DFT results

Within PET-OMat-S (machine-learned potential), an atomically thin sheet of Bi<sub>2</sub>Sb<sub>2</sub>TeSe<sub>5</sub> is found to have a ΔE<sub>mix</sub> vs. isostructural 2D BiSbTe<sub>3</sub> and 2D BiSbSe<sub>3</sub> of 19.61 meV atom⁻¹.